Simulation summary

Al5P3As2 [#160] | r2SCAN | ρ: 2.923 g/cm3 | mean distance to the closest neighbouring atom: 2.388 angstrom | lattice constant a: 3.930 angstrom | lattice parameter c: 48.13 angstrom | mean distance d_avg of the 4 nearest atoms from the Al site: 2.407 angstrom
NbZrTa2N4 [#25], at the lattice parameters of HfZrTa2N4 | PBEsol+DMFT | largest persistent d-electron local moment in the paramagnet: 0.068 Bohr magnetons | max. instantaneous d moment: 1.580 Bohr magnetons | quasiparticle mass enhancement factor m*/mb: 1.020
Ni3AuSn2 [#191] | PBEsol | minimum optical phonon frequency ω_min at the Γ point (imaginary modes negative): 34.68 cm-1 | phonon-limited basal-plane resistivity at 300 K: 15.43 μΩ cm | c-axis electron-phonon resistivity at 300 K: 6.067 μΩ cm | electron-phonon interaction constant lambda: 0.165 | average distance an electron travels between collisions at 300 K: 15.76 nm
SrCaY2Au4Zn4 [#12], biaxially strained by -2.4% in the (001) plane | r2SCAN | theoretical Eg: 0.0 eV
AgNi2VS4 [#111], uniaxial strain ε = -1.2% along [110] | PBEsol | V/N: 20 Å^3/atom
TiGeO4 [#113] | RPA@r2SCAN | formation enthalpy: -2.5 eV atom⁻¹
zinc-blende CdTe [F-43m], +3% uniaxial strain along [110] | RS-DDH | theoretical Eg^dir: 1.372 eV; vs measured: unstrained CdTe (F-43m): band gap = 1.45 eV (298 K)
LaTaN2Se [P4mm] | PET-OMat-S (machine-learned potential) | elastic stiffness coefficient c44: 20.90 GPa | VRH Poisson's ratio: 0.324 | polycrystalline longitudinal sound velocity: 4.632 km/s | polycrystalline transverse sound velocity: 2.366 km/s | Debye temperature (elastic): 294.9 K